DFT results

[LAK on r²SCAN geometries] amorphous oxide of In and Zn in the atomic ratio 1:2, In atom (bonded to 5 O; to 6 O without the defect; 2.39 Å from the defect) at an O vacancy (charge +2; the missing O was bonded to 4 In; nearest metals In at 2.1 Å, In at 2.2 Å, In at 2.4 Å, In at 2.8 Å and Zn at 3.0 Å) (remark: such values missed their lab check, which had only other elements; a learned potential made the glass; includes a lasting rearrangement of the glass): ¹¹⁵In quadrupolar coupling constant C_Q = -279 MHz
[r²SCAN+rVV10 on rescaled r²SCAN geometries] AlMo3 (space group Pm-3n, cubic), chlorine in an interstitial position, energetically preferred site, Cl with 3 Mo and 2 Al neighbors, referenced to Cl2 gas (remark: not checked against measurements): solution energy E_sol excluding zero-point energy = 6.29 eV, dissolution energy with r2SCAN zero-point correction = 6.34 eV
[r2SCAN] oxygen impurity at the (11-22)[1-100] symmetric tilt boundary in hexagonal close-packed ruthenium, solute replacing Ru at 0.8 Å from the GB plane, coverage of 1 atom per 0.95 nm² (remark: this method missed its lab check): E_seg relative to an interstitial site in bulk Ru (negative if bound) = -0.20 eV
[B2GP-PLYP-D3(BJ)//ωB97X-D3(BJ)] the gas-phase dissociative ionization e⁻ + Mo(NtBu)2(NH2)2 → Mo(NtBu)2(NH2) + NH2⁺ + 2 e⁻ (remark: not checked against measurements): Eth (thermochemical, 0 K) = 14.85 eV
[LDA] ZrO2 in the tetragonal P42/nmc structure with Ba replacing 3.12% of the cations, charge-balanced by vacancies on 1.56% of the O sites, -2% biaxial strain relative to the polar phase's (111) plane, lowest-energy orientation for this phase, one Zr31BaO63 SQS cell (remark: not checked against measurements): theoretical bandgap (counting any defect levels) = 3.87 eV
[HSE06] alpha-Al2O3, indium at the aluminum position, charge +1, spin 1/2, about C1 symmetry, nucleus: Al with 6 O at 1.82 to 1.96 Å, 1.95 Å from the atom with the most spin (remark: the isotropic part lacks core polarization): isotropic component of the aluminum-27 hyperfine interaction = -10.7 MHz, ²⁷Al anisotropic hyperfine constant b (A∥ = a + 2b) = 0.71 MHz
[PBEsol on r²SCAN geometries] AlFe (space group Pm-3m, cubic), shear displacement of 1/2[11-1] across the (112) slip plane (remark: not checked against measurements): unstable stacking energy, atoms relaxed only perpendicular to the fault plane = 1176 mJ/m², generalized stacking fault energy (GSFE) at the end of the slip path, relaxed only normal to the fault plane = 564 mJ/m²
[B2GP-PLYP-D3(BJ)//ωB97X-D3(BJ)] gaseous C2F4, name: tetrafluoroethylene: vertical ionization energy = 10.47 eV, first adiabatic ionization energy = 9.87 eV
[PBE0-D3(BJ)//ωB97X-D3(BJ)] gas-phase ion-pair formation e⁻ + Si(NH2)(NMe2)3 → Si(NH2)(NMe2)2⁺ + NMe2⁻ + e⁻ (remark: not checked against measurements): Eth (thermochemical, 0 K) = 8.69 eV
[rev-vdW-DF2] Ag substituting for Pt in free-standing monolayer 1T-PtS2 (remark: such values missed their lab check): charge-state transition level (−2/−1) referenced to the VBM = 2.45 eV, charge-state transition level (−2/−1) under the CBM = -0.69 eV, CTL (-1/-2) w.r.t. vacuum = -4.11 eV
[r2SCAN] a-In–Ga–Zn–O with cation ratio In:Ga:Zn = 2:1:2, O atom (neighbours Ga at 1.91 Å (which has 3 O), Ga at 1.92 Å (4 O), Zn at 2.05 Å (6 O), Zn at 2.06 Å (4 O); 3.07 Å from the defect) at an O vacancy holding one H (charge 0; as H on metal; the missing O was bonded to 3 In and 1 Ga; nearest metals Ga at 1.8 Å, In at 2.4 Å, In at 2.5 Å, In at 2.6 Å and Ga at 3.4 Å) (remark: not checked against measurements; a learned potential made the glass; it may ionize in a larger cell; this form is never the stable one in HSE06): isotropic ¹⁷O hyperfine constant a_iso = -48.2 MHz, smallest-magnitude principal value of the ¹⁷O hyperfine tensor = -39.0 MHz, ¹⁷O HFC tensor principal value of intermediate magnitude = -39.1 MHz, principal ¹⁷O HFCC (largest in magnitude) = -66.5 MHz
[rev-vdW-DF2] P_Se–V_Se complex with the vacancy across the layer in free-standing monolayer 2H-WSe2 (remark: such values missed their lab check): charge-state transition level (0/+1) referenced to the VBM = -0.05 eV, charge-state transition level (0/+1) under the CBM = 1.65 eV, CTL (+1/0) w.r.t. vacuum = -5.37 eV, charge-state transition level (−1/0) referenced to the VBM = 0.56 eV, charge-state transition level (−1/0) under the CBM = 1.04 eV, CTL (0/-1) w.r.t. vacuum = -4.75 eV
[r²SCAN+rVV10] Y/Ta co-substituted Pca2₁ HfO2 (Y on 3.12% of cation sites, Ta on 3.12% of cation sites), zero stress, one Hf30YTaO64 special quasirandom structure (SQS) (remark: not checked against measurements): bulk modulus (Voigt–Reuss–Hill average) = 225 GPa, GH = 119 GPa
[scalar-relativistic r²SCAN] free pair of neutral silicon and cobalt atoms, unrestricted formalism, lowest electronic state obtained: spin-squared expectation value ⟨S²⟩ at 0.5 Å = 3.75, spin-squared expectation value ⟨S²⟩ at 0.6 Å = 3.75, spin-squared expectation value ⟨S²⟩ at 0.7 Å = 3.75, spin-squared expectation value ⟨S²⟩ at 0.8 Å = 3.75, spin-squared expectation value ⟨S²⟩ at 0.9 Å = 0.77, spin-squared expectation value ⟨S²⟩ at 1 Å = 0.77
[r²SCAN+rVV10] uncharged 180° domain wall in an NbOI2-type monolayer of NbOBr2, at +2% strain along the metal-oxygen chain axis with the other axis held, started within a pair of chains, two walls per 4 cells (remark: not checked against measurements; the wall may be at a saddle, and functionals differ widely): σDW (negative if stripe domains are more stable) = 1.82 meV/Å, wall width (from the steepest gradient between rows) = 3.0 Å, max. polar off-centering between DWs divided by the monodomain value = 1
[r2SCAN] amorphous oxide of In and Zn in the atomic ratio 1:3, Zn atom (bonded to 4 O; 3.94 Å from the defect) at an O vacancy holding two H (charge +2; as one H on metal and a hydroxyl; the missing O was bonded to 3 In and 1 Zn; nearest metals Zn at 2.1 Å, In at 2.1 Å, In at 2.2 Å, In at 2.7 Å and Zn at 2.8 Å) (remark: not checked against measurements; a learned potential made the glass; without the cell's charged background, about 0.2 eV higher per unit of positive charge; with the core hole its sign may differ): initial-state Zn 1s binding energy relative to the average for zinc in the defect-free film = 0.07 eV, Zn 1s BE shift (initial state only, same atom, defective minus pristine) = 0.00 eV